Calculated properties

Q: What does ωB97X-D3(BJ) give for gaseous TaF5(py)⁻ (doublet, anion of: pentafluoro(pyridine)tantalum)?
A: The shortest Ta-F distance (center to ligand) is 1.916 Å, the longest Ta-F distance (center to ligand) is 1.923 Å, the Ta-N distance is 2.104 Å, the smallest F-Ta-F angle is 88 degrees, the largest F-Ta-F angle is 178 degrees and the smallest F-Ta-N angle is 88 degrees.

Q: What does ωB97X-D3(BJ) give for gaseous TaF3(NH2)⁻ (singlet, anion of: amidotrifluorotantalum)?
A: The shortest Ta-F distance (center to ligand) is 1.921 Å, the longest Ta-F distance (center to ligand) is 1.942 Å, the Ta-N distance is 2.028 Å, the smallest F-Ta-F angle is 92 degrees, the largest F-Ta-F angle is 175 degrees and the smallest F-Ta-N angle is 87 degrees.

Task: estimate the ωB97X-D3(BJ) result for gaseous TaF3Cl2 (name: dichlorotrifluorotantalum).
Answer: shortest Ta-F distance (center to ligand) 1.850 Å, longest Ta-F distance (center to ligand) 1.877 Å, Ta-Cl distance (center to ligand) 2.270 Å, Cl-Ta-Cl angle 117 degrees, smallest Cl-Ta-F angle 91 degrees and largest Cl-Ta-F angle 121 degrees

Q: What does PBE0-D3(BJ) give for gaseous TaF4Br?
A: The shortest Ta-F distance (centre to ligand) is 1.841 Å, the longest Ta-F distance (centre to ligand) is 1.871 Å, the Ta-Br distance (centre to ligand) is 2.411 Å, the intrinsic atomic orbital charge on the central Ta is 2.03 e and the Bader charge on the central Ta is 3.07 e.

Q: What does ωB97X-D3(BJ) give for gaseous TaF4(NCO)⁺ (doublet, cation of: tetrafluoro(isocyanato)tantalum)?
A: The shortest Ta-F distance (center to ligand) is 1.814 Å, the longest Ta-F distance (center to ligand) is 1.824 Å, the Ta-N distance is 2.287 Å, the smallest F-Ta-F angle is 98 degrees, the largest F-Ta-F angle is 121 degrees and the smallest F-Ta-N angle is 79 degrees.

Q: What does ωB97X-D3(BJ) give for gaseous TaF4(NH2)⁻ (doublet, anion of: amidotetrafluorotantalum)?
A: The shortest Ta-F distance (center to ligand) is 1.928 Å, the longest Ta-F distance (center to ligand) is 2.007 Å, the Ta-N distance is 1.991 Å, the smallest F-Ta-F angle is 90 degrees, the largest F-Ta-F angle is 180 degrees and the smallest F-Ta-N angle is 89 degrees.

Task: estimate the ωB97X-D3(BJ) result for gaseous TaF4(NCO) (name: tetrafluoro(isocyanato)tantalum).
Answer: shortest Ta-F distance (center to ligand) 1.856 Å, longest Ta-F distance (center to ligand) 1.882 Å, Ta-N distance 1.945 Å, smallest F-Ta-F angle 88 degrees, largest F-Ta-F angle 172 degrees and smallest F-Ta-N angle 94 degrees

Q: What does ωB97X-D3(BJ) give for gaseous TaF3⁻ (doublet, anion of: tantalum trifluoride)?
A: The shortest Ta-F distance (center to ligand) is 1.911 Å, the longest Ta-F distance (center to ligand) is 1.941 Å, the smallest F-Ta-F angle is 104 degrees and the largest F-Ta-F angle is 152 degrees.

Task: estimate the PBE0-D3(BJ) result for gaseous TaF5(SMe2).
Answer: shortest Ta-F distance (centre to ligand) 1.849 Å, longest Ta-F distance (centre to ligand) 1.890 Å, Ta-S distance (centre to ligand) 2.716 Å, intrinsic atomic orbital charge on the central Ta 2.14 e and Bader charge on the central Ta 3.22 e

Q: What does ωB97X-D3(BJ) give for gaseous TaF5(CO)⁺ (doublet, rearranged, cation of: carbonylpentafluorotantalum)?
A: The shortest Ta-F distance is 1.819 Å and the Ta-C distance is 3.285 Å.

Task: estimate the ωB97X-D3(BJ) result for gaseous TaF5(NCMe)⁺ (doublet, rearranged, cation of: (acetonitrile)pentafluorotantalum).
Answer: shortest Ta-F distance 1.809 Å and Ta-N distance 3.263 Å

Q: What does ωB97X-D3(BJ) give for gaseous TaF4(OiPr)⁻ (doublet, anion of: tetrafluoro(isopropoxo)tantalum)?
A: The shortest Ta-F distance (center to ligand) is 1.940 Å, the longest Ta-F distance (center to ligand) is 1.964 Å, the Ta-O distance is 1.951 Å, the smallest F-Ta-F angle is 85 degrees, the largest F-Ta-F angle is 157 degrees and the smallest F-Ta-O angle is 87 degrees.